Calculated properties

r²SCAN+rVV10 run on BiRhSe in P213 finished: density = 10.32 g/cc, decomposition energy (negative if stable) = -110 meV per atom, E_coh per atom = 4.19 eV per atom [observed: density 10.47 g/cm³ (pyrite type, 298 K, ordered, X-ray density)]
r²SCAN+rVV10 run on La2CaSe4 in Fd-3m finished: density = 4.42 g/cc, decomposition energy (negative if stable) = 149 meV per atom, E_coh per atom = 5.27 eV per atom
DFT (r2SCAN) run on SnHgAs2 in I-42d finished: density = 6.83 g/cc, decomposition energy (negative if stable) = -9 meV per atom, E_coh per atom = 2.40 eV per atom, D(E_F) = 0.01 per eV per atom
r²SCAN+rVV10 run on Ag3SbS4 in Pmn2_1 finished: density = 5.02 g/cc, decomposition energy (negative if stable) = 33 meV per atom, E_coh per atom = 3.22 eV per atom
DFT (r2SCAN) run on La2W2O9 in P21/c finished: density = 7.58 g/cc, decomposition energy (negative if stable) = -28 meV per atom, E_coh per atom = 6.83 eV per atom
r²SCAN+rVV10 run on ZnHgSeS in R3m finished: density = 6.54 g/cc, decomposition energy (negative if stable) = 84 meV per atom, E_coh per atom = 2.58 eV per atom
optB86b-vdW run on Zn2MgN2 in P-3m1 finished: density = 5.53 g/cc, decomposition energy (negative if stable) = 30 meV per atom
DFT (r2SCAN) run on Pb3CdZr5 in P6_3/mcm finished: density = 9.66 g/cc, decomposition energy (negative if stable) = -10 meV per atom, E_coh per atom = 4.57 eV per atom, D(E_F) = 0.66 per eV per atom
DFT (r2SCAN) run on IrSr4O6 in R-3c finished: density = 6.51 g/cc, decomposition energy (negative if stable) = -23 meV per atom, E_coh per atom = 5.34 eV per atom
r²SCAN+rVV10 run on NbAl3 (niobium trialuminide) in Pm-3m finished: density = 4.62 g/cc, decomposition energy (negative if stable) = 166 meV per atom, E_coh per atom = 4.81 eV per atom, D(E_F) = 0.49 per eV per atom [observed: NbAl3 (I4/mmm): density 4.57 g/cm³ (X-ray density)]
DFT (r2SCAN) run on NiHo2Si in Amm2 finished: density = 8.34 g/cc, decomposition energy (negative if stable) = 41 meV per atom, D(E_F) = 0.67 per eV per atom
DFT (r2SCAN) run on Al4Nb2Zr in I4/mmm finished: density = 5.21 g/cc, decomposition energy (negative if stable) = 22 meV per atom, E_coh per atom = 5.17 eV per atom, D(E_F) = 0.20 per eV per atom
DFT (r2SCAN) run on CoTe in P63/mmc, no spin finished: density = 8.99 g/cc, E_coh per atom = 3.42 eV per atom, D(E_F) = 0.687 per eV per atom [observed: CoTe (B8, P63/mmc): density 8.77 g/cm³]
DFT (r2SCAN) run on Mn2InCr3Se8 in R-3m finished: density = 5.32 g/cc, decomposition energy (negative if stable) = 20 meV per atom, E_coh per atom = 3.67 eV per atom
DFT (r2SCAN) run on TaZr2Te6 in C2/m finished: density = 6.71 g/cc, decomposition energy (negative if stable) = 29 meV per atom, E_coh per atom = 4.48 eV per atom, D(E_F) = 0.40 per eV per atom
DFT (r2SCAN) run on GaZnAsS in R3m finished: density = 4.72 g/cc, decomposition energy (negative if stable) = 41 meV per atom, E_coh per atom = 3.20 eV per atom
DFT (r2SCAN) run on MgIr3 in P63/mmc finished: density = 17.20 g/cc, decomposition energy (negative if stable) = 206 meV per atom, E_coh per atom = 5.84 eV per atom, D(E_F) = 1.40 per eV per atom
DFT (r2SCAN) run on BaP3 in C2/m finished: density = 3.88 g/cc, decomposition energy (negative if stable) = 34 meV per atom, E_coh per atom = 3.85 eV per atom
r²SCAN+D4 run on Pt3Se4 in R-3m finished: density = 10.63 g/cc, decomposition energy (negative if stable) = 26 meV per atom, D(E_F) = 0.31 per eV per atom
vdW-DF-cx run on CuRuO4 in Pnc2 finished: density = 6.28 g/cc, decomposition energy (negative if stable) = 26 meV per atom, D(E_F) = 0.41 per eV per atom
DFT (r2SCAN) run on HgCd2O3 in R-3m finished: density = 8.68 g/cc, decomposition energy (negative if stable) = 7 meV per atom, E_coh per atom = 2.83 eV per atom
DFT (r2SCAN) run on PbTaS2 in P63/mmc finished: density = 8.56 g/cc, decomposition energy (negative if stable) = -19 meV per atom, E_coh per atom = 5.18 eV per atom, D(E_F) = 0.30 per eV per atom
DFT (r2SCAN) run on CdZnGe2P4 in I-4 finished: density = 4.38 g/cc, decomposition energy (negative if stable) = 12 meV per atom, E_coh per atom = 3.20 eV per atom
r²SCAN+rVV10 run on anti-Th3P4-type Bi3La4 finished: density = 8.18 g/cc, decomposition energy (negative if stable) = 18 meV per atom, E_coh per atom = 4.62 eV per atom, D(E_F) = 0.67 per eV per atom
rev-vdW-DF2 run on NbSe5 in Cmcm finished: density = 5.44 g/cc, decomposition energy (negative if stable) = 48 meV per atom, D(E_F) = 0.28 per eV per atom
DFT (r2SCAN) run on FeCd6O8 in I4/mmm finished: density = 7.14 g/cc, decomposition energy (negative if stable) = 32 meV per atom, E_coh per atom = 3.51 eV per atom
DFT (r2SCAN) run on NaNdW2O8 in I-4 finished: density = 6.84 g/cc, decomposition energy (negative if stable) = -31 meV per atom
r²SCAN+rVV10 run on trigonal zirconium molybdate in P-31c finished: density = 4.05 g/cc, decomposition energy (negative if stable) = 29 meV per atom, E_coh per atom = 6.24 eV per atom [observed: ZrMo2O8 (phase not stated): density 3.9 g/cm³]
r²SCAN+rVV10 run on SnLa3 in Pm-3m finished: density = 7.07 g/cc, decomposition energy (negative if stable) = -11 meV per atom, E_coh per atom = 4.62 eV per atom, D(E_F) = 1.26 per eV per atom
HSE06+D3 run on AlNd3O6 in Cmc2_1 finished: density = 6.46 g/cc, decomposition energy (negative if stable) = 41 meV per atom
DFT (r2SCAN) run on Pd3Nb2Se8 in Pbam finished: density = 6.19 g/cc, decomposition energy (negative if stable) = -44 meV per atom, E_coh per atom = 4.22 eV per atom
DFT (r2SCAN) run on CoMn2 in I4/mmm finished: density = 7.45 g/cc, decomposition energy (negative if stable) = -81 meV per atom, E_coh per atom = 3.96 eV per atom, D(E_F) = 0.15 per eV per atom